Crystal & Symmetry & Case & Functional & Average outward displacement of the defect's nearest neighbors [angstrom] & max. displacement of host atoms [angstrom] \\
\hline
HfTiN & Cmmm & neutral Ti vacancy, 24-atom cell & GGA-PBEsol & 0.030 & 0.132 \\
A15 Nb3Sn & Pm-3n, No. 223 & neutral Nb on the Sn site, 32-atom supercell & GGA-PBEsol & -0.024 & 0.028 \\
HfWN2 & P3 & neutral W vacancy (site 3 of 3), 36-atom cell & GGA-PBE & 0.109 & 0.152 \\
RuRh & R-3m & neutral Ru vacancy, 32-atom cell & GGA-PBE & -0.018 & 0.027 \\
HfSe6SnZr & P3m1, No. 156 & neutral Se vacancy (site 5 of 6), 36-atom supercell & r²SCAN+D3(BJ) & 0.066 & 0.066 \\
rock-salt PbS & - & neutral S vacancy, 32-atom supercell & GGA-PBE & -0.056 & 0.056 \\
GaBNSb & P3m1 & neutral Ga-on-Sb antisite, 36-atom cell & GGA-PBEsol & -0.065 & 0.223 \\
ordered ZrGe0.5Si0.5O4 & I-4, No. 82 & neutral Ge on the Zr site (site 2 of 2), 24-atom supercell & GGA-PBEsol & -0.049 & 0.101 \\
Al2Si2Sr & P-3m1, No. 164 & neutral Al vacancy, 30-atom supercell & GGA-PBE & -0.063 & 0.084 \\
WMoS4 & Pm & neutral W-on-Mo antisite, 36-atom cell & PBE+D3(BJ) & 0.001 & 0.006 \\
CdPbSSe & R3m & neutral S-on-Pb antisite, 28-atom cell & GGA-PBEsol & -0.038 & 0.463 \\
ordered TiTa0.5Nb0.5Si4 & Cm, No. 8 & neutral Si vacancy (site 4 of 6), 24-atom supercell & GGA-PBEsol & -0.016 & 0.190 \\
Mg2O3Zn & Immm, No. 71 & neutral Mg vacancy, 30-atom supercell & GGA-PBE & 0.160 & 0.200 \\
HfS4Sn & P3m1, No. 156 & neutral S vacancy (site 3 of 4), 24-atom supercell & r²SCAN+D3(BJ) & 0.061 & 0.065 \\
MgO2 & Pa-3, No. 205 & neutral Mg vacancy, 24-atom supercell & r²SCAN & 0.107 & 0.109 \\
O8Sn3Zr & Immm, No. 71 & neutral O vacancy (site 1 of 3), 24-atom supercell & r²SCAN & -0.057 & 0.165 \\